DFT results

Crystal & Symmetry & Case & measured & Method & Remark & Result \\
\hline
aluminum and niobium co-doped ZrO2, antipolar orthorhombic phase (Pbca), at 12.5% and 12.5% of cation sites, respectively & - & zero external stress, random alloy modelled by one Zr24Al4Nb4O64 SQS & - & DFT (PBEsol) & not checked against measurements & theoretical E_gap (counting any defect levels) 2.87 eV \\
zinc-blende GeSi & - & native Ge interstitial, ordered alloy, total magnetic moment 0 μB for q = +2 and 1 μB for q = +1 & - & HSE06 + one-dimensional multiphonon theory & one charge is never the lowest (negative U); from an extrapolated curve; other routes probably dominate; depends on where the coupling is taken; such values missed their lab check badly, and real capture can be far faster & σn(T = 300 K) for direct multiphonon capture of an electron at a defect of charge +2 4.4e-17 cm²; σn(T = 150 K) for direct multiphonon capture of an electron at a defect of charge +2 3.7e-18 cm²; σn(T = 450 K) for direct multiphonon capture of an electron at a defect of charge +2 1.6e-16 cm²; nonradiative electron capture coefficient at 300 K, direct multiphonon emission, for a center initially in charge state +2 8.9e-10 cm³/s; local Arrhenius activation energy of the electron-capture cross-section σn at about 300 K, trap charge +2 before capture 0.09 eV \\
purple plague (AuAl2) & Fm-3m, No. 225 & (111) facet, fluorite-type structure, 17.3 Å slab, relaxed in the 1×1 cell, cut between atomic planes 1.73 Å apart, with Al outermost on both sides, for the outermost Al atom & - & DFT (r2SCAN) & - & outward displacement from the ideal bulk position -0.16 angstrom; in-plane displacement from the bulk position 0.00 angstrom; partial charge from Bader analysis 1.53 e; nearest Al–Au separation 2.548 angstrom \\
the gas-phase dissociation AlCl3(CO) → AlCl2(CO) + Cl & - & - & - & ωB97M-V//ωB97X-D3(BJ) & not checked against measurements & BDE(0 K) 5.10 eV \\
gas-phase reaction SeH(NMe2) → SeH + NMe2 & - & - & - & r2SCAN-D4//PBE0-D3(BJ) & not checked against measurements & bond dissociation enthalpy at 298 K 182.0 kJ/mol \\
BH* → B* + H* on Ir(111) & - & - & - & harmonic transition-state theory on optB88-vdW//rev-vdW-DF2 & the same calculation in rev-vdW-DF2 missed its lab check on barriers & log10(kf/s⁻¹) at 200 °C 8.2; log10(kf/s⁻¹) at 300 °C 9.1; log10(kf/s⁻¹) at 400 °C 9.6; log10 of the reverse rate constant in s⁻¹ at 300 °C, per site at unit coverages 11.4 \\
4H-silicon carbide & P63mc, No. 186 & native Si interstitial, 4H polytype, charge +3, spin 1/2, about C3v symmetry, nucleus: Si with 4 C at 1.83 to 2.06 Å and 1 Si at 2.36 Å, 2.36 Å from the atom with the most spin, mean of 3 alike & - & DD-PBE0 on HSE06 geometries & this charge is never the stable one; the isotropic part lacks core polarization & ²⁹Si a_iso -50.7 MHz; silicon-29 dipolar hyperfine coupling constant (A∥ − A_iso)/2 0.29 MHz \\
cluster of 4 W atoms on the bare monoclinic HfO2(-111) surface & - & unreacted adsorbed state & - & HSE06+D3(BJ)//r2SCAN+rVV10 & the same calculation in r2SCAN+rVV10 missed its lab check & energy of the heaped or upright form less the flat-lying form 0.60 eV \\
acac adsorbed on Cu(111) & - & acac: acetylacetonate & - & rev-vdW-DF2 & - & shortest interfacial O–Cu bond, adsorbate O to surface Cu 2.07 angstrom; length of the longest C-C bond within the adsorbed species 1.50 angstrom; C–O bond distance in the adsorbate 1.29 angstrom \\
oxygen vacancy (V_O) in amorphous indium gallium zinc oxide with In:Ga:Zn = 5:1:6 & - & averaged over samples & - & HSE06 (relaxed in HSE06) & a learned potential made the glass; not checked against measurements; the RPA puts such levels lower in energy; some of its traps are shallow in r2SCAN, and may ionise in a larger cell & energy separation EC − ET for the +2/0 transition between the lowest-energy sites of the two charge states -0.37 eV \\
amorphous In2O3 & - & In atom (with a share of the trapped electrons; neighbours O at 2.07, 2.08 and 2.16 Å; nearest metal In at 3.05 Å; 1.76 Å from the defect) at an O vacancy (charge 0; the missing O was bonded to 4 In; nearest metals In at 1.8 Å, In at 2.2 Å, In at 2.9 Å, In at 3.0 Å and In at 3.1 Å) & - & DFT (r2SCAN) & such values missed their lab check, which had only other elements; a learned potential made the glass; it may ionize in a larger cell; includes a lasting rearrangement of the glass & ¹¹⁵In NMR quadrupolar coupling parameter C_Q 209 MHz; quadrupole asymmetry parameter η 0.29 \\
formation of the neutral complex [Mn(C6H4O2)(H2O)4] from [Mn(H2O)6]²⁺ and C6H4O2²⁻ with release of 2 H2O in aqueous solution & - & ligand, in any protonation state: catecholate & - & ωB97M-V/SMD//B3LYP-D4 with no outer waters & this method missed its lab check; the method's mean absolute error on like measurements is 8.1 log units & decadic logarithm of the complexation constant at 25 °C 22.4; ΔrG° at 25 °C -128.1 kJ/mol \\
wurtzite AlN with Ga on 4.17% of the cation sites and Y on 4.17% of the cation sites & - & stress-free, one quasi-random Al44Ga2Y2N48 cell & - & r2SCAN+rVV10 & - & average Born effective charge of Al perpendicular to the c axis 2.55 e; average cc component of the Born effective charge tensor of Al 2.70 e; average Born effective charge of Ga perpendicular to the c axis 2.57 e; average cc component of the Born effective charge tensor of Ga 2.62 e; average Born effective charge of Y perpendicular to the c axis 3.16 e; average cc component of the Born effective charge tensor of Y 3.33 e \\
two-atom system of uncharged Te and Ba in free space & - & lowest state found, impact parameter b = 0, vs. Ecm & - & scalar-relativistic PBE0 & not checked against measurements & r_min(E = 1 eV) 2.228 angstrom; r_min(E = 3 eV) 2.141 angstrom; r_min(E = 10 eV) 1.949 angstrom; r_min(E = 30 eV) 1.675 angstrom; r_min(E = 100 eV) 1.330 angstrom; r_min(E = 300 eV) 1.029 angstrom \\
HfCp(NMe2)3 adsorbed on bare monoclinic ZrO2(-111) & - & molecular adsorption, coverage 0.75 nm⁻² & - & r2SCAN+rVV10 & - & largest C-N bond length change upon adsorption 0.026 angstrom \\
the gas-phase dissociative ionization e⁻ + RuO2F → RuOF⁺ + O + 2 e⁻ & - & - & - & r2SCAN-D4//ωB97X-D3(BJ) & not checked against measurements & 0 K thermochemical threshold energy 14.57 eV \\
In5Y3 & Cmcm, No. 63 & structure optimized with r2SCAN, axes chosen so that c > a > b & - & HSE06 + Boltzmann transport with a constant mean free path & not checked against measurements & Δρ⊥/ρ0 (orbital, averaged over three axes, Bλ = 100 T·nm) 4.0 %; Δρ⊥/ρ0 (orbital, averaged over three axes, Bλ = 1000 T·nm) 72 %; ordinary (orbital) longitudinal magnetoresistance averaged over three axes at a field–mean-free-path product of 100 T nm 1.7 %; ordinary (orbital) longitudinal magnetoresistance averaged over three axes at a field–mean-free-path product of 1000 T nm 19 % \\
non-crystalline In-Zn oxide of metal composition In:Zn = 1:5 & - & Zn atom (neighbours O at 1.98, 2.01 and 2.02 Å; H at 1.69 Å; nearest metal Zn at 2.79 Å; 1.68 Å from the defect) at an O vacancy holding one H (charge -1; as H on metal; the missing O was bonded to 4 Zn; nearest metals Zn at 1.8 Å, Zn at 1.9 Å, Zn at 2.1 Å, Zn at 2.7 Å and Zn at 3.1 Å) & - & HSE06 ΔSCF on r2SCAN geometries & not checked against measurements; a learned potential made the glass; it may ionize in a larger cell; metals trap two of the electrons, and in HSE06 such forms are almost never as stable as charge +1; without the cell's charged background, about 0.2 eV higher per unit of positive charge & zinc 2p core-level binding energy minus its mean value in the film without defects 0.64 eV \\
the reaction Ru(C2H5)Cp(CO)2* → RuCp(CO)2* + C2H5* on Ru(0001) precovered with 10.1 H per nm² & - & 1.59 nm² cell & - & RPBE//rev-vdW-DF2 & the search may have missed a lower arrangement of the layer & activation energy from the adsorbed reactant 0.67 eV; transition-state energy relative to the gas-phase reactant 0.70 eV; coverage-induced shift of the transition-state energy from its clean-surface value, both relative to the gas phase 0.39 eV \\
w-GaN:Gd with Gd at 33.3% of cation sites & - & (0001) thin film under +2% biaxial strain, one quasirandom Ga32Gd16N48 supercell & - & r2SCAN+rVV10 & - & average QTAIM atomic charge of Ga 1.60 e; average QTAIM atomic charge of Gd 1.89 e; average QTAIM atomic charge of N -1.70 e \\
zinc-blende cadmium sulfide & F-43m, No. 216 & P-on-S substitution & CdS (P63mc): defect level above the valence band = 0.13 eV (for P, acceptor, activation energy, P-ion-implanted n-type CdS, residual damage), defect level above the valence band = 0.6 eV (for P, acceptor) & r2SCAN with HSE06 band edges + a polaron self-interaction correction & may be too deep; this method missed its lab check & acceptor ionization energy (0/-1) 0.97 eV; (0/-1) thermodynamic transition level below the conduction band edge 1.14 eV \\
SiMe2(NMe2)2 adsorbed on diamond(100)-(2×1), with one H on each dimer atom & - & coverage 0.99 per nm², intact & - & r2SCAN+rVV10 & - & adsorbate net charge from Bader analysis -0.01 e; E_vac(after adsorption) − E_vac(before adsorption) -0.13 eV \\
polar orthorhombic HfO2 (space group Pca2_1) with 12.5% of the cations replaced by Y and 6.25% of the anions replaced by F & - & zero external stress, random alloy modelled by one Hf28Y4O60F4 SQS & - & DFT (PBEsol) & - & direction-averaged clamped-strain static permittivity 21.3; static dielectric tensor component ε11 at fixed strain, with 1 along the long axis a 19.4; low-frequency dielectric constant along [010], clamped cell 22.5; εcc(0) at fixed strain, c being the polar axis 22.0 \\
P42/mnm SnO2 containing 5.7×10²⁰ Ta atoms/cm³ in place of 2.08% of the Sn atoms & - & periodically repeated neutral dopants, lattice constants fixed at the undoped r2SCAN values, no SOC & - & LAK on r2SCAN geometries & the same calculation in HSE06 missed its lab check & theoretical bandgap shift of the undoped host with the same number of added electrons and a uniform compensating background -0.001 eV; shift of the absorption edge to higher energy in the dopant-free host with the same number of extra electrons in jellium 0.991 eV; optical effective mass m*_opt of the dopant-free host with as many extra electrons and a uniform neutralizing background 0.350 m0; bare plasma energy of the jellium-doped host at the same electron density 1.50 eV \\
InGaZnO4 in the amorphous state & - & O atom (bonded to 1 In and 3 Zn; 2.42 Å from the defect) at an O vacancy (charge +2; the missing O was bonded to 2 Ga and 1 Zn; nearest metals Ga at 1.6 Å, Zn at 1.9 Å, Zn at 2.5 Å, Ga at 2.8 Å and Zn at 3.1 Å) & - & LAK on r2SCAN geometries & such values missed their lab check; a learned potential made the glass; includes a lasting rearrangement of the glass & ¹⁷O NMR quadrupolar coupling parameter C_Q -2.10 MHz \\
gaseous TiHF3 & - & name: trifluorohydridotitanium & - & ωB97M-V without VV10//ωB97X-D3(BJ) & - & molecular dipole moment 0.25 D \\
dicobalt hexacarbonyl tert-butylacetylene adsorbed on bare AlN(10-10) & - & coverage 0.59 per nm², reacted: 2 of its C on 1 N, 4 of its O on 1 Al, 1 of its Co on 1 Al, rearranged, and in the adsorbate 1 C-C and 1 Co-C bonds formed & - & r2SCAN+rVV10 & not checked against measurements; other products may be lower & reactive adsorption energy from the gas (negative if exothermic) -6.29 eV \\
dissociation of adsorbed cyclo[CH2CH2CH2CHCH] into cyclo[CH2CH2CHCHCH]* and H* on Rh(111) & - & - & - & r2SCAN+rVV10//rev-vdW-DF2 & the same calculation in rev-vdW-DF2 missed its lab check; the slab's lower magnetic state isn't used & activation energy from the adsorbed reactant 0.40 eV; transition-state energy relative to the gas-phase reactant -1.38 eV \\
silicon (Si) & - & F on a lattice site, charge state +1, off-center F, free-carrier scattering neglected, defect concentration 1×10²⁰ cm⁻³ & - & r2SCAN + T-matrix and Boltzmann transport & this method missed its lab check on dopants that give free carriers; rough, as an atom is too loosely held to be harmonic & mean inverse phonon lifetime at 1 THz from defect-induced force-constant changes alone 5.5 ns⁻¹; mean inverse phonon lifetime at 1.5 THz from defect-induced force-constant changes alone 470 ns⁻¹; mean inverse phonon lifetime at 2 THz from defect-induced force-constant changes alone 29 ns⁻¹; mean inverse phonon lifetime at 3 THz from defect-induced force-constant changes alone 220 ns⁻¹; mean inverse phonon lifetime at 4 THz from defect-induced force-constant changes alone 140 ns⁻¹; mean inverse phonon lifetime at 6 THz from defect-induced force-constant changes alone 170 ns⁻¹ \\
two-atom system of uncharged He and Br in free space & - & lowest-energy electronic solution found, vs. two non-interacting atoms & - & scalar-relativistic CCSD(T) & not checked against measurements & E_int at R = 1.3 Å 6.102 eV; E_int at R = 1.4 Å 4.363 eV; E_int at R = 1.5 Å 3.121 eV; E_int at R = 1.6 Å 2.229 eV; E_int at R = 1.8 Å 1.125 eV; E_int at R = 2 Å 0.553 eV \\
amorphous In-Ga-Zn oxide (In:Ga:Zn = 1:3:2) & - & O atom (bonded to 1 In and 2 Ga at 1.83 to 2.10 Å), defect-free, quenched sample 5 & - & LAK on r2SCAN geometries & such values missed their lab check; a learned potential made the glass & ¹⁷O NMR quadrupolar coupling parameter C_Q 4.24 MHz \\
the gas-phase dissociation Ir(MeCp)(CO)⁻ → Ir(CO) + MeCp⁻ & - & - & - & ωB97M-V//ωB97X-D3(BJ) & not checked against measurements & reaction energy for dissociation at 0 K 3.04 eV \\